Computed values

* ordered Mg0.5Zn0.5CN2 [R-3m, rhombohedral], 1/1 SL: HSE06 hybrid DFT volume 10.8 Å³/atom
* ordered Mg0.5Cd0.5Y3Al2 [P4/mmm, tetragonal], 2/2 SL: DFT (PBEsol) volume 23.7 Å³/atom